Computed values

Formula  Space group  System  Method  Remark  Result  experiment
CdBe4Te5  I-4, #82  -  G0W0 with spin-orbit coupling  -  calculated VBM–CBM gap 3.05 eV  -
Li24TaNb7O32  R3m, #160  -  DFT-HSE06  -  calculated energy gap including spin-orbit interaction 5.66 eV; calculated density 4.24 g/cm3; E_hull (compound itself excluded from the hull) 0 meV per atom  -
pyrochlore Tb2Zr2O7  -  -  DFT-HSE06  4f moments left out  magnetic moment per atom 0.00 μB/atom  -
Rb3OI  P63/mmc  -  r²SCAN+rVV10  -  calculated density 3.87 g/cm3; E_hull (compound itself excluded from the hull) -6 meV per atom; cohesive energy (E_coh) 2.75 eV per atom  -
Hf4CO  P21/c, #14  Zn in an interstitial position  DFT-r2SCAN  -  single-atom zinc binding energy in the host -2.27 eV; insertion voltage for a single Zn atom -1.14 V; volume change on inserting one Zn atom 12.8 Å^3; change in total magnetization of the cell upon insertion of one Zn atom 0.00 Bohr magnetons  -
BiPdS(1 1 0)  P213, #198  -  DFT-r2SCAN  -  surface energy per unit area 0.72 J m-2  -
SmIr3P(1 1 0)  I4mm, #107  -  DFT-r2SCAN  -  WF 4.20 eV  -
Mg2Hg  Pnma  (210) surface  PET-MAD, on structures that it relaxed and DFT didn't  on (210), next to Mg  dissociative adsorption barrier of gas-phase H2 (MLIP, on MLIP-relaxed structures) 0.77 eV; transition-state energy for H2 dissociation (MLIP energies and geometries) 0.77 eV; co-adsorption energy of neighbouring H2 fragments from a machine-learning interatomic potential at its own optimised geometries -0.39 eV  -
Ba2NdBiO6  C2/m, #12  -  DFT-r2SCAN  4f levels left out  calculated VBM–CBM gap 2.55 eV  -
CdI2-type ZrTe2  -  -  optB86b-vdW  -  calculated density 6.45 g/cm3; E_hull (compound itself excluded from the hull) -51 meV per atom; electronic DOS g(E_F) 0.33 per eV per atom  density = 6.38 g/cm³
Nb3Cr3N  Fd-3m, #227  -  DFT-r2SCAN  -  atomic volume 13.4 Å³/atom  -
WMo3  Fm-3m, #225  N in an interstitial position  DFT-r2SCAN  -  volume change on inserting one N atom 8.1 Å^3; change in total magnetization of the cell upon insertion of one N atom 0.00 Bohr magnetons  -
WS7F48  Im-3m, #229  -  rev-vdW-DF2  -  formation energy -1.90 eV per atom  -
MgV5O10  P-1  -  DFT-r2SCAN  -  calculated density 4.50 g/cm3; E_hull (compound itself excluded from the hull) 12 meV per atom; cohesive energy (E_coh) 6.05 eV per atom; electronic DOS g(E_F) 0.36 per eV per atom  -
Ti6CN2  P42/mnm, #136  double counting: fixed, kelvin: 600  r²SCAN+DMFT at 600 K with a fixed double counting  with mostly assumed scattering  electronic contribution to the thermal conductivity of the paramagnetic phase at 600 K (DMFT) 24.6 W/(m·K)  -
HfZr2N4(3 0 2)  Pnma, #62  -  DFT-r2SCAN  -  surface energy per unit area 1.57 J m-2  -